Simulation summary

1. graftonite Fe3P2O8: r2SCAN+U per-atom electron population of the occupied Fe(3d) states 6.2, normalized first moment of the occupied Fe 3d projected density of states about the VBM -3.26 eV, per-atom electron population of the occupied P(3p) states 1.0, normalized first moment of the occupied P 3p projected density of states about the VBM -6.74 eV, per-atom electron population of the occupied O(2p) states 5.1, normalized first moment of the occupied O 2p projected density of states about the VBM -4.53 eV
2. GaPdRuMn (F-43m): r2SCAN meta-GGA magnetic moment per atom 0.00 μ_B/atom
3. Au7In2Ga2 (C2/m): r2SCAN meta-GGA Bader volume averaged over Au sites 22.2 Å³, Bader volume averaged over In sites 17.8 Å³, Bader volume averaged over Ga sites 14.3 Å³
4. Pd4EuLaP4 (P4/mmm), Mössbauer hyperfine parameters of 151Eu: r2SCAN meta-GGA isomeric shift of Eu referred to EuF3 -8.7 mm/s, quadrupole coupling eQV_zz at the Eu site -3.52 mm/s, Vzz at the Eu nucleus -2.80 ×10²¹ V/m², ηQ(Eu) 0.12